DFT results

Task: estimate the LDA result for the (110) facet of Ba$_{5}$Ga$_{2}$Bi$_{5}$ (#12) (9.0 Å thin film).
Answer: DOS within ~0.2 eV of E$_{F}$ 0.374 states/eV per atom

Task: estimate the vdW-DF2 result for Ti$_{4}$W$_{4}$C$_{5}$ (#160).
Answer: DOS within ~0.4 eV of E$_{F}$ 0.533 states/eV per atom

Task: estimate the HSE06 result for the (101) facet of Y$_{5}$Ru$_{4}$Ni (#123) (13.2 Å thin film).
Answer: vacuum work function 3.13 eV

Task: estimate the rMS-RPBEl result for Ti2FeAl3 (P63/mmc) (remark: doubtful: it includes the strain energy of another functional's geometry).
Answer: enthalpy of formation -0.34 eV/atom